Computed values

Crystal  Symmetry  System  Theory  K_0 [GPa]
Co6AlGa  P4/mmm  1/1 SL  MACE-MPA-0 (machine-learned potential)  173
Pt2AuZn  P4/mmm  -  PET-MAD-S 1.6 (machine-learned potential)  178